Calculated properties

BiTlSe2 (R-3m) / RPBE / lowest zone-centre optic mode frequency (negative when imaginary): 36.36 1/cm
ordered Mg₀.₅Cd₀.₂₅Zn₀.₂₅O (P4mm) / mBJ / calculated bandgap: 2.47 eV
Mg₅ZnO₆ (Cmmm) / PBEsol / hole effective mass (harmonic mean over directions): 0.846 mₑ
Ba₂Hf₇S₁₆ (R3̄) / SevenNet-l3i5+D3(BJ) (machine-learned potential) / enthalpy of formation: -1.75 eV atom⁻¹